Calculated properties

Task: estimate the r²SCAN result for Na2Cd2F4BrCl (space group I4mm, No. 107) (remark: doubtful).
Answer: hole effective mass m_h* harmonically averaged over directions 2.183 mₑ

Q: What does GGA-PBEsol give for Zn2SiTe4 (space group I-42m, No. 121)?
A: The hole effective mass m_h* harmonically averaged over directions is 0.265 mₑ, the Voigt–Reuss–Hill shear modulus is 18.84 GPa, the E_VRH is 47.49 GPa, the elastic constant C11 is 52.02 GPa, the elastic constant C12 is 15.92 GPa and the elastic constant C13 is 28.61 GPa.

Task: estimate the r²SCAN result for LiYNiSi (space group F-43m, No. 216).
Answer: hole effective mass m_h* harmonically averaged over directions 0.347 mₑ

Q: What does GGA-PBEsol give for Na6H4IBr (space group C2/m, No. 12) (remark: doubtful)?
A: The hole effective mass m_h* harmonically averaged over directions is 0.635 mₑ.